DFT results

ordered Hf0.5Zr0.5O2 (#7), H_i-Al_Zr associate, spin state with total moment 1 μB for defect charge -1 and 0 μB for defect charge -2, metastable form of the defect at charge -1
functional: HSE
remark: one charge is never the lowest (negative U); such values missed their lab check
relaxation energy (charge -1, from the geometry of charge -2): 1.85 eV
Huang Rhys factor (charge -1, from the geometry of charge -2): 71
effective phonon energy (charge -1, along the -1/-2 configuration coordinate): 23 meV
relaxation energy (charge -2, from the geometry of charge -1): 2.44 eV
Huang Rhys factor (charge -2, from the geometry of charge -1): 75
effective phonon energy (charge -2, along the -1/-2 configuration coordinate): 30 meV

HfO2 (#29), C_O center, at the O site with 4 Hf neighbors (average distance 2.18 Å), spin moment 1 μB in the +3 charge state and 0 μB in the +2 charge state
functional: r²SCAN
remark: it has rearranged away from the named sites; such values missed their lab check
relaxation energy (charge +3, from the geometry of charge +2): 1.15 eV
Huang Rhys factor (charge +3, from the geometry of charge +2): 33
effective phonon energy (charge +3, along the +3/+2 configuration coordinate): 30 meV
relaxation energy (charge +2, from the geometry of charge +3): 1.11 eV
Huang Rhys factor (charge +2, from the geometry of charge +3): 33
effective phonon energy (charge +2, along the +3/+2 configuration coordinate): 28 meV

4H-SiC, V_C-O_C associate, C(h) and C(k) sites, total magnetization 0 μ_B (q = +2) and 1 μ_B (q = +1)
functional: HSE
remark: such values missed their lab check
relaxation energy (charge +2, from the geometry of charge +1): 0.55 eV
Huang Rhys factor (charge +2, from the geometry of charge +1): 13
effective phonon energy (charge +2, along the +2/+1 configuration coordinate): 39 meV
relaxation energy (charge +1, from the geometry of charge +2): 0.58 eV
Huang Rhys factor (charge +1, from the geometry of charge +2): 12
effective phonon energy (charge +1, along the +2/+1 configuration coordinate): 43 meV

C (#227), V_C-B_C associate, total spin moment of 1 μB in the 0 charge state and 2 μB in the -1 charge state
functional: HSE
remark: such values missed their lab check
relaxation energy (charge 0, from the geometry of charge -1): 0.15 eV
Huang Rhys factor (charge 0, from the geometry of charge -1): 2.2
effective phonon energy (charge 0, along the 0/-1 configuration coordinate): 69 meV
relaxation energy (charge -1, from the geometry of charge 0): 0.15 eV
Huang Rhys factor (charge -1, from the geometry of charge 0): 2.2
effective phonon energy (charge -1, along the 0/-1 configuration coordinate): 68 meV

hafnon (HfSiO4), Mn_Hf center, total spin moment of 4 μB in the -1 charge state and 5 μB in the -2 charge state
functional: HISS
remark: such values missed their lab check
relaxation energy (charge -1, from the geometry of charge -2): 1.35 eV
Huang Rhys factor (charge -1, from the geometry of charge -2): 33
effective phonon energy (charge -1, along the -1/-2 configuration coordinate): 35 meV
relaxation energy (charge -2, from the geometry of charge -1): 1.55 eV
Huang Rhys factor (charge -2, from the geometry of charge -1): 41
effective phonon energy (charge -2, along the -1/-2 configuration coordinate): 33 meV

bixbyite In2O3 (Ia-3), Ru on In's site, on the In site with 6 O neighbours at a mean 2.18 Å, net spin 3 μB at charge +2 and 2 μB at charge +1
functional: HSE
remark: such values missed their lab check
relaxation energy (charge +2, from the geometry of charge +1): 0.72 eV
Huang Rhys factor (charge +2, from the geometry of charge +1): 14
effective phonon energy (charge +2, along the +2/+1 configuration coordinate): 44 meV
relaxation energy (charge +1, from the geometry of charge +2): 0.72 eV
Huang Rhys factor (charge +1, from the geometry of charge +2): 15
effective phonon energy (charge +1, along the +2/+1 configuration coordinate): 44 meV

zincblende ZnS (#216), Ge_Zn center, total spin moment of 0 μB in the +2 charge state and 1 μB in the +1 charge state
functional: HISS
remark: such values missed their lab check
relaxation energy (charge +2, from the geometry of charge +1): 0.91 eV
Huang Rhys factor (charge +2, from the geometry of charge +1): 24
effective phonon energy (charge +2, along the +2/+1 configuration coordinate): 37 meV
relaxation energy (charge +1, from the geometry of charge +2): 0.92 eV
Huang Rhys factor (charge +1, from the geometry of charge +2): 27
effective phonon energy (charge +1, along the +2/+1 configuration coordinate): 33 meV

diamond cubic Si (#227), Sb_Si-As_Si associate, total spin moment of 0 μB in the +2 charge state and 1 μB in the +1 charge state
functional: r²SCAN
remark: the pair isn't bound at some charges; such values missed their lab check
relaxation energy (charge +2, from the geometry of charge +1): 0.04 eV
Huang Rhys factor (charge +2, from the geometry of charge +1): 1.8
effective phonon energy (charge +2, along the +2/+1 configuration coordinate): 23 meV
relaxation energy (charge +1, from the geometry of charge +2): 0.03 eV
Huang Rhys factor (charge +1, from the geometry of charge +2): 1.6
effective phonon energy (charge +1, along the +2/+1 configuration coordinate): 17 meV

wurtzite GaN (P63mc), Cd on Ga's site next to Zn on Ga's site, net spin 2 μB at charge 0 and 1 μB at charge -1
functional: DD-r²SCAN
remark: from an extrapolated curve; such values missed their lab check
relaxation energy (charge 0, from the geometry of charge -1): 0.32 eV
Huang Rhys factor (charge 0, from the geometry of charge -1): 7.7

cubic CdTe, Te_i center, total spin moment of 0 μB in the +2 charge state and 1 μB in the +1 charge state
functional: HISS
remark: the same atoms are lower as another defect; from an extrapolated curve; such values missed their lab check
relaxation energy (charge +2, from the geometry of charge +1): 0.93 eV

monoclinic Ga2O3, V_O-Zr_Ga associate, 6 O around the Ga site (mean 2.00 Å) and 3 Ga around the O site (mean 1.87 Å), M = 0 μ_B for charge +1, 1 μ_B for charge 0
functional: HSE
remark: the pair isn't bound at some charges; from an extrapolated curve; such values missed their lab check
relaxation energy (charge 0, from the geometry of charge +1): 1.37 eV
Huang Rhys factor (charge 0, from the geometry of charge +1): 46

hexagonal BN, O_N center, total spin moment of 0 μB in the +1 charge state and 1 μB in the 0 charge state
functional: r²SCAN
remark: such values missed their lab check
relaxation energy (charge +1, from the geometry of charge 0): 1.52 eV
Huang Rhys factor (charge +1, from the geometry of charge 0): 28
effective phonon energy (charge +1, along the +1/0 configuration coordinate): 51 meV
effective phonon energy (charge 0, along the +1/0 configuration coordinate): 47 meV
emission width at 0 K (hole capture at charge 0): 0.75 eV

wurtzite BeO, F_O center, total spin moment of 0 μB in the +1 charge state and 1 μB in the 0 charge state
functional: HISS
remark: one charge is never the lowest (negative U); such values missed their lab check
relaxation energy (charge +1, from the geometry of charge 0): 2.90 eV
Huang Rhys factor (charge +1, from the geometry of charge 0): 49
effective phonon energy (charge +1, along the +1/0 configuration coordinate): 55 meV
effective phonon energy (charge 0, along the +1/0 configuration coordinate): 55 meV
emission width at 0 K (hole capture at charge 0): 0.98 eV

monoclinic ZrO2, Pt_Zr center, spin state with total moment 1 μB for defect charge -1 and 0 μB for defect charge -2, metastable form of the defect at charge -2
functional: HSE
remark: one charge is never the lowest (negative U); such values missed their lab check
relaxation energy (charge -1, from the geometry of charge -2): 1.24 eV
Huang Rhys factor (charge -1, from the geometry of charge -2): 31
effective phonon energy (charge -1, along the -1/-2 configuration coordinate): 35 meV
relaxation energy (charge -2, from the geometry of charge -1): 1.16 eV
Huang Rhys factor (charge -2, from the geometry of charge -1): 34
effective phonon energy (charge -2, along the -1/-2 configuration coordinate): 29 meV

C-type Sc2O3, V_O center, total spin moment of 1 μB in the +1 charge state and 0 μB in the 0 charge state
functional: r²SCAN
remark: such values missed their lab check
relaxation energy (charge +1, from the geometry of charge 0): 0.80 eV
Huang Rhys factor (charge +1, from the geometry of charge 0): 14
effective phonon energy (charge +1, along the +1/0 configuration coordinate): 47 meV
relaxation energy (charge 0, from the geometry of charge +1): 0.75 eV
Huang Rhys factor (charge 0, from the geometry of charge +1): 13
effective phonon energy (charge 0, along the +1/0 configuration coordinate): 45 meV

zincblende GaAs (#216), V_As-N_As associate, spin state with total moment 1 μB for defect charge 0 and 0 μB for defect charge -1, metastable form of the defect at charge 0
functional: HISS
remark: one charge is never the lowest (negative U); such values missed their lab check
relaxation energy (charge 0, from the geometry of charge -1): 0.78 eV
relaxation energy (charge -1, from the geometry of charge 0): 0.56 eV

InGaZnO4 (#10), V_Ga-Hf_In associate, with an ordered cation distribution, In sublattice site surrounded by 6 O at 2.19 Å on average, net spin moment 2 μB when the charge is 0 and 1 μB when it is -1
functional: DD-r²SCAN
remark: one charge is never the lowest (negative U); such values missed their lab check
relaxation energy (charge 0, from the geometry of charge -1): 1.05 eV
Huang Rhys factor (charge 0, from the geometry of charge -1): 36
effective phonon energy (charge 0, along the 0/-1 configuration coordinate): 24 meV
relaxation energy (charge -1, from the geometry of charge 0): 1.35 eV
Huang Rhys factor (charge -1, from the geometry of charge 0): 41
effective phonon energy (charge -1, along the 0/-1 configuration coordinate): 29 meV

α-As2Te3 (#12), Ag_As center, 4i Wyckoff site, 6 Te neighbours, mean distance 2.87 Å
functional: r²SCAN+rVV10 with HSE06 band edges
remark: unreliable, as a larger cell changes the relaxation energy greatly; this method missed its lab check on levels
relaxation energy (hole capture at charge -2): 0.06 eV

quartz (SiO2) (#154), V_O-Ge_Si associate, total spin moment of 0 μB in the 0 charge state and 1 μB in the -1 charge state
functional: DD-r²SCAN
remark: the same atoms are lower as another defect; from an extrapolated curve; such values missed their lab check
relaxation energy (charge -1, from the geometry of charge 0): 2.29 eV
Huang Rhys factor (charge -1, from the geometry of charge 0): 87

beta-Si3N4 (#176), V_N-Al_Si associate, at the N site with 3 Si neighbors (average distance 1.73 Å), spin moment 0 μB in the +2 charge state and 1 μB in the +1 charge state
functional: DD-r²SCAN
remark: one charge is never the lowest (negative U); such values missed their lab check
relaxation energy (charge +2, from the geometry of charge +1): 1.89 eV
Huang Rhys factor (charge +2, from the geometry of charge +1): 59
effective phonon energy (charge +2, along the +2/+1 configuration coordinate): 29 meV
relaxation energy (charge +1, from the geometry of charge +2): 2.20 eV
Huang Rhys factor (charge +1, from the geometry of charge +2): 55
effective phonon energy (charge +1, along the +2/+1 configuration coordinate): 37 meV

α-Al2O3 (R-3c), C on O's site next to a vacancy of O, net spin 0 μB at charge +2 and 1 μB at charge +1, in a metastable form at charge +2
functional: HISS
remark: a lower electronic state was found; such values missed their lab check
relaxation energy (charge +2, from the geometry of charge +1): 1.46 eV
relaxation energy (charge +1, from the geometry of charge +2): 3.64 eV

w-AlN, V_N-Ge_Al associate, total spin moment of 0 μB in the +2 charge state and 1 μB in the +1 charge state
functional: r²SCAN
remark: such values missed their lab check
relaxation energy (charge +2, from the geometry of charge +1): 0.90 eV
Huang Rhys factor (charge +2, from the geometry of charge +1): 27
effective phonon energy (charge +2, along the +2/+1 configuration coordinate): 28 meV
relaxation energy (charge +1, from the geometry of charge +2): 1.01 eV
Huang Rhys factor (charge +1, from the geometry of charge +2): 26
effective phonon energy (charge +1, along the +2/+1 configuration coordinate): 34 meV

antiferrodistortive SrTiO3, Os_Ti center, total spin moment of 1 μB in the -1 charge state and 0 μB in the -2 charge state
functional: HISS
remark: depends on the cell's size; may include a distortion of the host itself; such values missed their lab check
relaxation energy (charge -1, from the geometry of charge -2): 0.63 eV
Huang Rhys factor (charge -1, from the geometry of charge -2): 13
effective phonon energy (charge -1, along the -1/-2 configuration coordinate): 32 meV
relaxation energy (charge -2, from the geometry of charge -1): 0.61 eV
Huang Rhys factor (charge -2, from the geometry of charge -1): 13
effective phonon energy (charge -2, along the -1/-2 configuration coordinate): 32 meV

rutile GeO2 (#136), Co_Ge center, spin state with total moment 2 μB for defect charge -1 and 3 μB for defect charge -2, metastable form of the defect at charge -1
functional: HISS
remark: a lower electronic state was found; such values missed their lab check
relaxation energy (charge -1, from the geometry of charge -2): 1.20 eV
Huang Rhys factor (charge -1, from the geometry of charge -2): 16
effective phonon energy (charge -1, along the -1/-2 configuration coordinate): 71 meV
relaxation energy (charge -2, from the geometry of charge -1): 1.27 eV
Huang Rhys factor (charge -2, from the geometry of charge -1): 17
effective phonon energy (charge -2, along the -1/-2 configuration coordinate): 68 meV